AM05 gives CsKPdH4 in I-4m2 an effective mass of electrons of 0.70 mₑ. r²SCAN gives a substitutional In impurity at the Bi site (In_Bi) in NiBiTe in P3m1 (1/9 substitution) a substitution energy E_sub of 0.07 eV.